r2SCAN+rVV10 run on RbTl₂PaCl₈ (space group P2/m, No. 10) finished: average volume per atom = 33.1 Å³ per atom
r2SCAN with HSE06 band edges run on Cs₂SO₄ (space group Pnma, No. 62), vacancy on the O sublattice (V_O), Wyck. 4c, x/a = 0.44, y/b = 0.25, z/c = 0.59 (remark: further charges may be stable; From another starting structure this defect rearranged the whole cell, so a lower form exists, its energies are upper limits, and its levels may be wrong) finished: number of unpaired spins in charge state +1 = 1, number of unpaired spins in charge state 0 = 0.00
r2SCAN with HSE06 band edges run on xenotime-type ScPO₄, Mg atom occupying a Sc lattice site (Mg_Sc), in the growth limit that most favours this defect (remark: further charges may be stable) finished: energy of formation for net charge 0 with the electron chemical potential at the VBM = 2.13 eV, energy of formation for net charge -1 with the electron chemical potential at the VBM = 3.15 eV
DFT (r2SCAN) run on Zr₂Si₀.₂₅Ni₀.₇₅ (space group I4/mcm, No. 140), randomly mixed alloy finished: enthalpy of mixing = 33.1 meV per atom, interaction parameter Ω = 0.530 eV per shared site, total spin moment per atom = 0.00 Bohr magnetons per atom, mass density = 6.94 g cm⁻³, relative volume deviation from Vegard's law = 0.2 %
DD-RSH-CAM run on Zn₂SnSe₄ (space group I4̄, No. 82), vacancy on the Se sublattice (V_Se) finished: (+2/+1) thermodynamic transition level above the valence band edge = 0.57 eV, (+2/+1) thermodynamic transition level below the conduction band edge = 1.57 eV, (+1/0) thermodynamic transition level above the valence band edge = 0.66 eV, (+1/0) thermodynamic transition level below the conduction band edge = 1.49 eV
DFT (r2SCAN) run on RbY(SeO3)Cl2 (space group P-1), (010) surface, ending in O over Cl, from the bulk band edges finished: EA = 2.44 eV
r2SCAN+rVV10 run on 3R-NbSe₂, dilute solid solution of manganese (remark: it replaces Nb; with a chemical potential of -2.66 eV for the replaced atom) finished: E_sol relative to the pure solute element = -1.02 eV
DFT (r2SCAN) run on MoO₃(1 1 0) (space group Cmcm, No. 63), top layer O, then Mo, from the bulk band edges finished: VBM depth below vacuum = 7.92 eV; vs experimental value: MoO3 (Pnma): ionisation energy = 9.5 eV
DFT (r2SCAN) run on (TaₓTi₁₋ₓ)₂GaC (x = 0.75) (space group P6₃/mmc, No. 194), randomly mixed alloy finished: enthalpy of mixing = -31.4 meV per atom, interaction parameter Ω = -0.335 eV per shared site, mass density = 11.19 g cm⁻³, relative volume deviation from Vegard's law = -0.2 %
r2SCAN with HSE06 band edges run on Hf₂N₂Se (space group P6₃/mmc, No. 194), Hf self-interstitial (Hfᵢ) (remark: further charges may be stable) finished: (+4/+3) thermodynamic transition level above the valence band edge = 0.57 eV, (+4/+3) thermodynamic transition level below the conduction band edge = 0.90 eV, (+3/+2) thermodynamic transition level above the valence band edge = 0.91 eV, (+3/+2) thermodynamic transition level below the conduction band edge = 0.56 eV
hybrid DFT (HSE06) run on 2H-WS₂, C-Re pair (C_S–Re_W) (remark: shallow levels aren't counted) finished: highest thermodynamically stable charge state = 0 e, q_min (most negative stable charge) = -1 e
DFT (r2SCAN) run on BaCuScSeS2 (space group Cmcm), (130) surface, ending in Cu over Ba finished: outward displacement of the outermost Cu atoms relative to the slab centre = -0.45 Å
r2SCAN+rVV10 run on MnTaS₄ (space group C2/m, No. 12) finished: density of states at the Fermi level with spin-orbit coupling = 0.29 per eV per atom, cohesive energy Ec including the spin-orbit interaction = 4.91 eV atom⁻¹
r2SCAN with HSE06 band edges run on BaBiBS₄ (space group C2/m, No. 12), Bi on the Ba site (Bi_Ba), in the growth limit that most favours this defect (remark: further charges may be stable; From another starting structure this defect rearranged the whole cell, so a lower form exists, its energies are upper limits, and its levels may be wrong) finished: energy of formation for net charge +1 with the electron chemical potential at the VBM = -1.33 eV
hybrid DFT (HSE06) run on zinc-blende AlAs (space group F-43m), Be on Al's site next to a vacancy of Al (remark: Be_Al–v_Al can rearrange into a lower defect; shallow levels aren't counted) finished: q_min (most negative stable charge) = -4 e
r2SCAN with HSE06 band edges run on AgHg₂GaS₄ (space group I4̄2m, No. 121), Hg on the Ga site (Hg_Ga), in the growth limit that most favours this defect finished: midgap formation energy = 0.85 eV
r2SCAN+rVV10 run on LaSbTe(1 0 0) (space group P4/nmm, No. 129), top layer a half-occupied layer of LaSbTe, then LaSbTe finished: outward displacement of the outermost La atoms relative to the slab centre = -0.29 Å, outward displacement of the outermost Sb atoms relative to the slab centre = -0.27 Å, outward displacement of the outermost Te atoms relative to the slab centre = 0.15 Å
r2SCAN+U run on alpha-VO(TeO₃), (0 1 0) surface, top layer O, then V, Te and O finished: μ_loc (topmost V atoms) = 0.04 μ_B
hybrid DFT (HSE06) run on Si₂N₂O (space group Cmc2₁, No. 36), F-vacancy pair (F_O–V_N) (remark: F_O–v_N can rearrange into a lower defect) finished: metastable (+2/+1) thermodynamic transition level above the valence band edge = 2.16 eV, metastable (+2/+1) thermodynamic transition level below the conduction band edge = 4.45 eV
r2SCAN+rVV10 run on SrAt₃ (space group P2₁/m, No. 11) finished: exfoliation energy = 15.3 meV Å⁻², exfoliation energy = 60 meV per atom, monolayer density of states at the Fermi level = 0.11 per eV per atom, monolayer WF = 5.12 eV, monolayer thickness t (top to bottom atomic plane) = 7.67 Å
hybrid DFT (HSE06) run on Mg2ZnMoN4 (space group I-42m), (110) surface, ending in half a plane of Mg over N, from the bulk band edges finished: EA = 3.43 eV
r2SCAN+rVV10 run on LaCuTeSe (space group P21/c), (11-1) surface, ending in Te over Cu, from the bulk band edges finished: VBM depth below vacuum = 4.81 eV
r2SCAN with HSE06 band edges run on wurtzite GaAs (space group P63mc), Mg on Ga's site, in the growth that favours it most finished: midgap formation energy = 0.24 eV
hybrid DFT (HSE06) run on hexagonal Li₃P(101̄1), top layer Li, then 2 Li, from the bulk band edges finished: VBM depth below vacuum = 3.22 eV